First-principles data

crystal	symmetry	case	theory	remark	result
3C-silicon carbide	-	substitutional selenium impurity at the carbon site (SeC), defects of charge +2 at 1 × 10²⁰ cm⁻³, no scattering by free electrons or holes	HSE06 (partly with r²SCAN force constants) + T-matrix and Boltzmann transport	the same calculation in r2SCAN missed its lab check on dopants that give free carriers; the defect's scattering is probably a little low	average rate of phonon scattering by defects at 2 THz from bond-stiffness changes alone 0.046 ns⁻¹; average rate of phonon scattering by defects at 3 THz from bond-stiffness changes alone 0.27 ns⁻¹; average rate of phonon scattering by defects at 4 THz from bond-stiffness changes alone 1.1 ns⁻¹; average rate of phonon scattering by defects at 6 THz from bond-stiffness changes alone 9.9 ns⁻¹; average rate of phonon scattering by defects at 8 THz from bond-stiffness changes alone 100 ns⁻¹; average rate of phonon scattering by defects at 12 THz from bond-stiffness changes alone 65 ns⁻¹
cubic diamond (carbon)	-	substitutional palladium atom (PdC), defects of charge +2 at 1 × 10²⁰ cm⁻³, no scattering by free electrons or holes	HSE06 (partly with r²SCAN force constants) + T-matrix and Boltzmann transport	the same calculation in r2SCAN missed its lab check on dopants that give free carriers; from a small supercell, whose images affect the defect strongly	average rate of phonon scattering by defects at 4 THz from bond-stiffness changes alone 0.25 ns⁻¹; average rate of phonon scattering by defects at 6 THz from bond-stiffness changes alone 1.4 ns⁻¹; average rate of phonon scattering by defects at 8 THz from bond-stiffness changes alone 5.9 ns⁻¹; average rate of phonon scattering by defects at 12 THz from bond-stiffness changes alone 200 ns⁻¹; average rate of phonon scattering by defects at 16 THz from bond-stiffness changes alone 110 ns⁻¹; average rate of phonon scattering by defects at 24 THz from bond-stiffness changes alone 100 ns⁻¹
ZB gallium(III) arsenide	-	substitutional lead impurity at the gallium site (PbGa), defects of charge +1 at 1 × 10²⁰ cm⁻³, no scattering by free electrons or holes	HSE06 (partly with r²SCAN force constants) + T-matrix and Boltzmann transport	the same calculation in r2SCAN missed its lab check on dopants that give free carriers; the defect's scattering is probably a little low; from a small supercell, whose images affect the defect strongly	average rate of phonon scattering by defects at 0.5 THz from bond-stiffness changes alone 0.0036 ns⁻¹; average rate of phonon scattering by defects at 1 THz from bond-stiffness changes alone 0.079 ns⁻¹; average rate of phonon scattering by defects at 1.5 THz from bond-stiffness changes alone 0.73 ns⁻¹; average rate of phonon scattering by defects at 2 THz from bond-stiffness changes alone 14 ns⁻¹; average rate of phonon scattering by defects at 3 THz from bond-stiffness changes alone 14 ns⁻¹; average rate of phonon scattering by defects at 4 THz from bond-stiffness changes alone 0.39 ns⁻¹
cubic BAs	F-43m	S on As's site, charge +1, no free-carrier scattering, 1e20 defects/cm³	r²SCAN + T-matrix and Boltzmann transport	this method missed its lab check on dopants that give free carriers	average rate of phonon scattering by defects at 1.5 THz from bond-stiffness changes alone 0.012 ns⁻¹; average rate of phonon scattering by defects at 2 THz from bond-stiffness changes alone 0.034 ns⁻¹; average rate of phonon scattering by defects at 3 THz from bond-stiffness changes alone 0.15 ns⁻¹; average rate of phonon scattering by defects at 4 THz from bond-stiffness changes alone 0.58 ns⁻¹; average rate of phonon scattering by defects at 6 THz from bond-stiffness changes alone 4.6 ns⁻¹; average rate of phonon scattering by defects at 8 THz from bond-stiffness changes alone 32 ns⁻¹
wurtzite aluminum nitride	-	interstitial phosphorus (Pᵢ), defects of charge -1 at 1 × 10²⁰ cm⁻³, no scattering by free electrons or holes	r²SCAN + T-matrix and Boltzmann transport	this method missed its lab check on dopants that give free carriers; the defect's scattering is probably a little low	average rate of phonon scattering by defects at 2 THz from bond-stiffness changes alone 8.3 ns⁻¹; average rate of phonon scattering by defects at 3 THz from bond-stiffness changes alone 170 ns⁻¹; average rate of phonon scattering by defects at 4 THz from bond-stiffness changes alone 200 ns⁻¹; average rate of phonon scattering by defects at 6 THz from bond-stiffness changes alone 170 ns⁻¹; average rate of phonon scattering by defects at 8 THz from bond-stiffness changes alone 170 ns⁻¹; average rate of phonon scattering by defects at 12 THz from bond-stiffness changes alone 160 ns⁻¹
diamond cubic Si	Fd-3m	Nb on Si's site, charge +1, Nb relaxed off the site, no free-carrier scattering, 1e20 defects/cm³	PBEsol (partly with r²SCAN force constants) + T-matrix and Boltzmann transport	the same calculation in r2SCAN missed its lab check on dopants that give free carriers; from a small supercell, whose images affect the defect strongly	average rate of phonon scattering by defects at 1 THz from bond-stiffness changes alone 0.24 ns⁻¹; average rate of phonon scattering by defects at 1.5 THz from bond-stiffness changes alone 1.3 ns⁻¹; average rate of phonon scattering by defects at 2 THz from bond-stiffness changes alone 5.1 ns⁻¹; average rate of phonon scattering by defects at 3 THz from bond-stiffness changes alone 110 ns⁻¹; average rate of phonon scattering by defects at 4 THz from bond-stiffness changes alone 130 ns⁻¹; average rate of phonon scattering by defects at 6 THz from bond-stiffness changes alone 120 ns⁻¹